DFT results

ωB97M-V/SMD//B3LYP-D4 predicts that Si–Si bond breaking by F⁻ attack on Si(SiH3)2(OH)-SiH3 in water (cluster model for Si) (no further explicit waters, etchant at 1 mol/L, associative path) (remark: this method missed its lab check; with so few waters the separated reactants lie too high, so the etchant seems too reactive) has a gas-phase electronic component of the free-energy barrier at 25 °C of 38.5 kJ mol⁻¹, a continuum solvation term of the activation Gibbs energy ΔG‡ at 25 °C of -3.2 kJ mol⁻¹, a vibrational zero-point term in the activation Gibbs energy at T = 25 °C of -5.9 kJ mol⁻¹, a thermal enthalpy component of the free energy barrier at 25 °C of -0.4 kJ mol⁻¹ and a −TΔS contribution to ΔG‡ at 25 °C of -1.3 kJ mol⁻¹.
ωB97M-V/SMD//B3LYP-D4 gives the aqueous cleavage of the Si-O bond of Si(CH2SiH3)(OH)2-OSiH3 (a cluster model of a low-k film or a silane's monolayer) by HF2⁻ (extra explicit waters: 3, etchant: 1 M, mechanism: associative) (remark: this method missed its lab check; a lower path may exist) a gas-phase electronic component of the free-energy barrier at 25 °C of -8.0 kJ mol⁻¹, a continuum solvation term of the activation Gibbs energy ΔG‡ at 25 °C of 26.5 kJ mol⁻¹, a vibrational zero-point term in the activation Gibbs energy at T = 25 °C of 2.4 kJ mol⁻¹, a thermal enthalpy component of the free energy barrier at 25 °C of -3.1 kJ mol⁻¹ and a −TΔS contribution to ΔG‡ at 25 °C of 60.4 kJ mol⁻¹.
ωB97M-V/SMD//B3LYP-D4 gives the aqueous cleavage of the Si-O bond of Si(OH)3-OH by H3PO4 (3 further explicit waters, etchant at 1 mol/L, associative path) (remark: this method missed its lab check) a gas-phase electronic component of the free-energy barrier at 25 °C of -67.9 kJ mol⁻¹, a continuum solvation term of the activation Gibbs energy ΔG‡ at 25 °C of 61.2 kJ mol⁻¹, a vibrational zero-point term in the activation Gibbs energy at T = 25 °C of 10.5 kJ mol⁻¹, a thermal enthalpy component of the free energy barrier at 25 °C of -5.6 kJ mol⁻¹ and a −TΔS contribution to ΔG‡ at 25 °C of 64.2 kJ mol⁻¹.
ωB97M-V/SMD//B3LYP-D4 predicts that the aqueous cleavage of the Si-C bond of Si(OH)3-CH2NH2 (a cluster model of a low-k film, as made or after a plasma) by OH⁻ (3 further explicit waters, etchant at 1 mol/L, associative path) (remark: this method missed its lab check) has a gas-phase electronic component of the free-energy barrier at 25 °C of 148.3 kJ mol⁻¹, a continuum solvation term of the activation Gibbs energy ΔG‡ at 25 °C of -40.6 kJ mol⁻¹, a vibrational zero-point term in the activation Gibbs energy at T = 25 °C of -4.5 kJ mol⁻¹, a thermal enthalpy component of the free energy barrier at 25 °C of 1.9 kJ mol⁻¹ and a −TΔS contribution to ΔG‡ at 25 °C of -4.8 kJ mol⁻¹.
ωB97M-V/SMD//B3LYP-D4 gives the aqueous cleavage of the Si-Cl bond of Si(OSiH3)3-Cl (a cluster model of SiO2 with leftover Cl) by water (direct mechanism in pure water, no adduct, 3 extra explicit H2O) (remark: this method missed its lab check) a gas-phase electronic component of the free-energy barrier at 25 °C of -10.0 kJ mol⁻¹, a continuum solvation term of the activation Gibbs energy ΔG‡ at 25 °C of 0.5 kJ mol⁻¹, a vibrational zero-point term in the activation Gibbs energy at T = 25 °C of 5.8 kJ mol⁻¹, a thermal enthalpy component of the free energy barrier at 25 °C of 0.9 kJ mol⁻¹ and a −TΔS contribution to ΔG‡ at 25 °C of 49.1 kJ mol⁻¹.
ωB97M-V/SMD//B3LYP-D4 gives the aqueous cleavage of the Ge-O bond of GeH(GeH3)2-OH (a cluster model of germanium) by HF2⁻ (extra explicit waters: 3, etchant: 1 M, mechanism: associative) (remark: this method missed its lab check) a gas-phase electronic component of the free-energy barrier at 25 °C of -20.3 kJ mol⁻¹, a continuum solvation term of the activation Gibbs energy ΔG‡ at 25 °C of 17.5 kJ mol⁻¹, a vibrational zero-point term in the activation Gibbs energy at T = 25 °C of -2.3 kJ mol⁻¹, a thermal enthalpy component of the free energy barrier at 25 °C of 0.3 kJ mol⁻¹ and a −TΔS contribution to ΔG‡ at 25 °C of 54.0 kJ mol⁻¹.
ωB97M-V/SMD//B3LYP-D4 predicts that hydrolytic Si–C scission aided by NH3(aq) in the SiF3-CH3 cluster representing a low-k SiCOH dielectric (extra explicit waters: 3, etchant: 1 M, mechanism: associative) (remark: this method missed its lab check) has a gas-phase electronic component of the free-energy barrier at 25 °C of 194.7 kJ mol⁻¹, a continuum solvation term of the activation Gibbs energy ΔG‡ at 25 °C of -41.0 kJ mol⁻¹, a vibrational zero-point term in the activation Gibbs energy at T = 25 °C of -13.3 kJ mol⁻¹, a thermal enthalpy component of the free energy barrier at 25 °C of -2.2 kJ mol⁻¹ and a −TΔS contribution to ΔG‡ at 25 °C of 5.9 kJ mol⁻¹.
ωB97M-V/SMD//B3LYP-D4 gives NH2O⁻-induced Ge–Ge cleavage of Ge(GeH3)(OH)2-GeH3 in water (cluster model for Ge) (extra explicit waters: 3, etchant: 1 M, mechanism: associative) (remark: this method missed its lab check; ωB97M-V's barriers for Ge and SiGe are far above those from measured etch rates) a gas-phase electronic component of the free-energy barrier at 25 °C of 88.6 kJ mol⁻¹, a continuum solvation term of the activation Gibbs energy ΔG‡ at 25 °C of 0.9 kJ mol⁻¹, a vibrational zero-point term in the activation Gibbs energy at T = 25 °C of -17.5 kJ mol⁻¹, a thermal enthalpy component of the free energy barrier at 25 °C of 0.0 kJ mol⁻¹ and a −TΔS contribution to ΔG‡ at 25 °C of 0.0 kJ mol⁻¹.
ωB97M-V/SMD//B3LYP-D4 predicts that the aqueous cleavage of the Si-N bond of SiH3-NHSiH3 (a cluster model of hydrogen-rich nitride or polysilazane) by H3PO4 (3 further explicit waters, etchant at 1 mol/L, direct path with no adduct) (remark: this method missed its lab check; ωB97M-V's Si-N barriers are far below those from measured etch rates) has a gas-phase electronic component of the free-energy barrier at 25 °C of -79.7 kJ mol⁻¹, a continuum solvation term of the activation Gibbs energy ΔG‡ at 25 °C of 61.5 kJ mol⁻¹, a vibrational zero-point term in the activation Gibbs energy at T = 25 °C of 16.2 kJ mol⁻¹, a thermal enthalpy component of the free energy barrier at 25 °C of -4.5 kJ mol⁻¹ and a −TΔS contribution to ΔG‡ at 25 °C of 61.6 kJ mol⁻¹.
ωB97M-V/SMD//B3LYP-D4 gives the aqueous cleavage of the Ga-O bond of Ga(OH)2(H2O)-OGa(OH)2(H2O) (a cluster model of Ga2O3) by acetic acid (3 further explicit waters, etchant at 1 mol/L, a path on which the metal first binds the new group) (remark: this method missed its lab check; the metal has fewer neighbors than in many solids, so may react far more easily than its film; the metal may hold too few waters; ωB97M-V's barriers on metals are below measured ones; forms with a further bridge, which can be much lower, were left out) a gas-phase electronic component of the free-energy barrier at 25 °C of 51.5 kJ mol⁻¹, a continuum solvation term of the activation Gibbs energy ΔG‡ at 25 °C of 6.4 kJ mol⁻¹, a vibrational zero-point term in the activation Gibbs energy at T = 25 °C of -10.8 kJ mol⁻¹, a thermal enthalpy component of the free energy barrier at 25 °C of 0.0 kJ mol⁻¹ and a −TΔS contribution to ΔG‡ at 25 °C of -1.6 kJ mol⁻¹.
ωB97M-V/SMD//B3LYP-D4 gives Ge–Si bond cleavage in Ge(SiH3)(OH)2-SiH3 (a cluster model of SiGe) by HF2⁻ in aqueous solution (1 further explicit water, etchant at 1 mol/L, associative path) (remark: this method missed its lab check; rough, as its top isn't a saddle; with so few waters the separated reactants lie too high, so the etchant seems too reactive; ωB97M-V's barriers for Ge and SiGe are far above those from measured etch rates) a gas-phase electronic component of the free-energy barrier at 25 °C of -27.0 kJ mol⁻¹, a continuum solvation term of the activation Gibbs energy ΔG‡ at 25 °C of 101.5 kJ mol⁻¹, a vibrational zero-point term in the activation Gibbs energy at T = 25 °C of 4.4 kJ mol⁻¹, a thermal enthalpy component of the free energy barrier at 25 °C of -0.9 kJ mol⁻¹ and a −TΔS contribution to ΔG‡ at 25 °C of 51.6 kJ mol⁻¹.
ωB97M-V/SMD//B3LYP-D4 gives B–O bond breaking by OH⁻(aq) in the BF2-OSi(OH)3 cluster model of borosilicate glass (extra explicit waters: 3, etchant: 1 M, mechanism: associative) (remark: this method missed its lab check; rough, as its top isn't a saddle) a gas-phase electronic component of the free-energy barrier at 25 °C of 107.7 kJ mol⁻¹, a continuum solvation term of the activation Gibbs energy ΔG‡ at 25 °C of 7.7 kJ mol⁻¹, a vibrational zero-point term in the activation Gibbs energy at T = 25 °C of -12.1 kJ mol⁻¹, a thermal enthalpy component of the free energy barrier at 25 °C of 4.1 kJ mol⁻¹ and a −TΔS contribution to ΔG‡ at 25 °C of -11.8 kJ mol⁻¹.